We ran transition-state theory on r2SCAN+rVV10 on the reaction Ru(tmm)(CO)3 → Ru(tmm)(CO)2* + CO (Ru(tmm)(CO)3 = tricarbonyl(trimethylenemethane)ruthenium) at a full inhibitor layer of 3-hexyne (bound by hexyne + H* → C6H11*; 2.7 per nm²), less one molecule per cell, on amorphous WO3 with 4.1 OH per nm² (a model of tungsten's native oxide) (1.46 nm² cell, gas at 10 Pa) (remark: not checked against measurements; from a constrained structure, not a true saddle; one patch of a glass that a learned potential made; with estimated vibrations) and found that its log10(net TOF / s⁻¹) at 150 °C, without competing reactions is -16.0, its log10(net TOF / s⁻¹) at 250 °C, without competing reactions is -13.1 and its log10(net TOF / s⁻¹) at 350 °C, without competing reactions is -11.1.